Within r²SCAN+D3(BJ)-ATM, InGa2B2P5 [R3m] is found to have a V/N of 17.6 Å³/atom.
Within HSEsol, a CuBiS2(1 0 0) slab [Fdd2] (7.6 Å film) is found to have an electron affinity (EA) of 3.11 eV.
Within LDA, a neutral Bi-on-Au antisite (site 2 of 2) in Au4In10Bi [P-1] (30-atom cell, from the pure elements) (remark: doubtful: it includes the strain energy of another functional's geometry) is found to have an E_form of 1.00 eV.
Sc8Ag4ZnCd3 [Fmm2] was studied in GGA-PBEsol, where its formation energy from the elements equals -0.31 eV per atom.
Rb2KOCl [Cmcm] was studied in GGA-PBEsol, where its V/N equals 28.4 Å³/atom.
A Pb_Sc center in thortveitite-type Sc2Ge2O7 (12.5% Pb) was studied in HSE03, where its computed largest spacing between adjacent energy levels near the Fermi level equals 3.336 eV, its computed E_LUMO − E_HOMO equals 0.922 eV, its net magnetic moment of the simulation cell (spin only) equals 1 μ_B and its highest spin magnetic moment among all atomic sites equals 0.214 μ_B.
Within PET-OMat-S (machine-learned potential), an In_Mg center (12-fold site) in Mg2Rh [P-62m] (1 in 18) is found to have a substitution energy of -0.06 eV.
A Nb_La center in rhombohedral perovskite LaGaO3 (1 in 6) was studied in r²SCAN+D3(BJ)-ATM, where its net magnetic moment of the simulation cell (spin only) equals 2 μ_B and its highest spin magnetic moment among all atomic sites equals 1.196 μ_B.
Within PBEsol+DMFT, Fe13Ge3 [Pm-3m] is found to have a largest paramagnetic-state d-shell local moment at long times of 2.425 μ_B and a largest instantaneous d-shell magnetic moment of 2.654 μ_B.
A Si_P center (site 4 of 6) in GaAl2P3 [Pm] (1 in 12) was studied in LDA (remark: doubtful: it includes the strain energy of another functional's geometry), where its substitution energy equals 2.02 eV.
a Rb2Cd2OSe2(0 1 0) slab [C2/m] (6.4 Å film) was studied in HISS, where its computed smallest valence-to-conduction band gap at the same k-point equals 2.780 eV.
Within MACE-MPA-0+D3(BJ) (machine-learned potential), BiNO4 [Aem2] is found to have a formation energy from the elements of -0.94 eV per atom.
Ca2Pd3Ga [R-3m] was studied in PET-MAD-S 1.6 (machine-learned potential), where its formation energy from the elements equals -0.82 eV per atom.
A neutral Va_Sr center in Sr2MgPoO6 [C2/m] (30-atom cell, from the pure elements) was studied in r²SCAN, where its E_form equals 10.21 eV.
An Ag_Ru center (site 1 of 2) in Ru3Rh2CoAl6 [C2/m] (1 in 6) was studied in LDA (remark: doubtful: it includes the strain energy of another functional's geometry), where its substitution energy equals 0.87 eV.
Within HISS, a KAsF6(11-20) slab [R-3m] (15.0 Å film) is found to have a computed energy gap of 9.41 eV.
A Nb_Sn center in stannite-type Ag2ZnSnS4 (1 in 4) was studied in SOGGA (remark: doubtful: the moment doesn't fit the electron count, so bands are partly filled on this k-mesh), where its net magnetic moment of the simulation cell (spin only) equals 0.777 μ_B and its highest spin magnetic moment among all atomic sites equals 0.510 μ_B.
Within r²SCAN, the (0001) surface of UPt3 [P63/mmc] (9.9 Å film) (remark: doubtful) is found to have a γ_surf of 1.38 J m⁻².
Within r²SCAN, YCo2Si2 [I4/mmm] is found to have an electronic density of states near the Fermi level (within about 0.4 eV) of 0.520 states/eV per atom.
Within LDA, a neutral S_i center in In3GaSe2S2 [Cm] (24-atom cell, from the pure elements) (remark: doubtful: it includes the strain energy of another functional's geometry) is found to have an E_form of 0.76 eV.
Within optB88-vdW, a HfZrRuRh(1 1 0) slab [F-43m] (4.6 Å film) is found to have an electronic density of states near the Fermi level (within about 0.2 eV) of 0.726 states/eV per atom.
A 2D slab of In2TeSe [P6_3mc] (2 layers) was studied in rev-vdW-DF2 (remark: doubtful), where its VBM depth below vacuum equals 5.79 eV.
Within vdW-DF-cx, LaYMg6 [P4/mmm] (remark: doubtful: it includes the strain energy of another functional's geometry) is found to have a formation energy from the elements of -0.10 eV per atom.
Within GAM, the (111) surface of Cs2PoI6 [Fm-3m] (6.8 Å film) is found to have a VBM depth below vacuum of 5.78 eV.